Computed values

Task: estimate the r2SCAN shifted to the HSE06 gap result for trigonal La10MgTi7O30 [P3].
Answer: no(589 nm) 2.32 and refractive index at 589 nm for light polarized along c 2.20

Q: What does DFT (r2SCAN) give for Zr6MnAu2 [P-62m]?
A: The Vzz(Mn) is 3.08 ×10²¹ V/m², the ηQ(Mn) is 0.00, the Mn NQCC (absolute value) is 24.6 MHz and the highest NQR transition frequency for Mn is 7.38 MHz.

Task: estimate the DFT (r2SCAN) result for tetragonal MgGa2Bi [P4/mmm].
Answer: Ga NQCC (absolute value) 10.5 MHz, highest NQR transition frequency for Ga 5.43 MHz, Vzz(Bi) 49.5 ×10²¹ V/m², ηQ(Bi) 0.00, Bi NQCC (absolute value) 505 MHz and highest NQR transition frequency for Bi 84.2 MHz

Task: estimate the hybrid DFT (HSE06) result for orthorhombic Ca3GaN3 [Cmcm].
Answer: theoretical band gap 1.34 eV